{"compound": "ZnCu6Si", "space_group": "P-6m2", "method": "r2SCAN meta-GGA", "ρ [g/cc]": 8.407, "mean NN distance [Å]": 2.537, "cell parameter a [Å]": 5.107, "unit-cell parameter c [Å]": 4.152, "mean distance between the zinc site and the 12 closest atoms [Å]": 2.553}
{"compound": "Zn2STe", "space_group": "P-4m2", "method": "r2SCAN meta-GGA", "ρ [g/cc]": 5.057, "mean NN distance [Å]": 2.445, "cell parameter a [Å]": 4.081, "unit-cell parameter c [Å]": 5.727, "mean distance between the zinc site and the 2 closest atoms [Å]": 2.394}
{"compound": "NiZnSi", "space_group": "Pmmm", "method": "r2SCAN meta-GGA", "ρ [g/cc]": 6.096, "mean NN distance [Å]": 2.359, "cell parameter a [Å]": 2.585, "unit cell dimension b [Å]": 3.818, "unit-cell parameter c [Å]": 4.200, "mean distance between the silicon site and the 10 closest atoms [Å]": 2.574}
{"compound": "Na3ClBr2", "space_group": "P-3m1", "method": "HSE06 hybrid DFT", "ρ [g/cc]": 2.877, "mean NN distance [Å]": 2.925, "cell parameter a [Å]": 4.157, "unit-cell parameter c [Å]": 10.19, "mean distance between the sodium site and the 6 closest atoms [Å]": 2.941}